Computed values

crystal; system; method; remark; shortest cell edge in the pseudocubic setting [Å]; intermediate edge length of the pseudocubic cell [Å]; longest pseudocubic axis [Å]
charge-compensated Eu-doped tetragonal Hf0.5Zr0.5O2 (P42/nmc) with Eu on 6.25% of cation sites and vacancies on 1.56% of O sites; zero stress, one Hf15Zr15Eu2O63 special quasirandom structure (SQS); PBEsol; not checked against measurements; 5.090; 5.097; 5.165
antipolar orthorhombic (Pbca) Hf0.5Zr0.5O2 with Sm on 6.25% of the cation sites and compensating vacancies on 1.56% of the O sites; stress-free, one quasi-random Hf15Zr15Sm2O63 cell; r2SCAN; not checked against measurements; 5.049; 5.116; 5.271
Ba-doped antipolar orthorhombic Pbca ZrO2 with 3.12% Ba on the cation sites and 1.56% charge-compensating O vacancies on the O sites; lattice-matched to the polar phase's (111) plane under -2% biaxial strain, own minimum-energy orientation, cation disorder from a single Zr31BaO63 SQS; PBEsol; not checked against measurements; 5.000; 5.073; 5.230
ZrO2:Al,Gd (P21/c monoclinic), Al on 3.12% and Gd on 3.12% of cation sites, compensating vacancies on 1.56% of O sites; zero stress, one Zr30AlGdO63 special quasirandom structure (SQS); LDA; not checked against measurements; 5.096; 5.174; 5.231